r²SCAN gives Cs2TeBr4I2 [C2/m, No. 12] a ⟨d_NN⟩ (Cs site, 5-fold coordination) of 4.012 Å.